DFT results

## CaSn (Cmcm), (0 1 0) slab, 5.7 Å slab
DFT-LDA results
remark: doubtful: it includes the strain energy of another functional's geometry
specific surface energy: 0.52 J/m²

## In2AsSb (P3m1), (11-20) surface, 6.7 Å film
DFT-LDA results
ionization potential: 5.12 eV

## ordered Hf0.5Zr0.5Al3 (I4mm)
GGA-PBEsol results
E_f: -0.46 eV/atom

## CdHg2Te3, (010) film, about 14 Å thick ({110} on the underlying cubic axes), with Se for the outermost Te
GGA-PBE results
electron affinity (EA): 4.59 eV

## VSi3C4 (P3m1), (11-20) surface, 7.8 Å film
MACE-MPA-0 (machine-learned potential) results
specific surface energy: 2.32 J/m²

## monoclinic indium monoselenide, 2D slab, 3-layer slab
PBE+D3(BJ) results
energy of cleavage: 0.54 J/m²

## Al2NP (P3m1)
GGA-PBEsol results
cell parameter a: 3.459 Å
unit-cell parameter c: 5.768 Å

## PdNiSi2 (P21), (001) surface, 9.3 Å film
GGA-PBEsol results
specific surface energy: 0.85 J/m²